Computed values

Br6 Cd1 Pb2 [R$\bar{3}$m] by DFT-r2SCAN => computed minimum direct band gap 2.886 eV
Al4 As5 In2 Sb1 [P3m1] by DFT-PBEsol => formation energy from the elements -0.27 eV/atom
rock-salt NaCl [Fm-3m] by DFT (LDA) => static k value 5.3 [experimental value: static permittivity 5.9 (rocksalt, at 1 kHz)]
Al1 Fe1 Mn1 Mo1 [F$\bar{4}$3m] by DFT-r2SCAN => softest optical mode frequency at q = 0 (negative if unstable) 196.8 cm^-1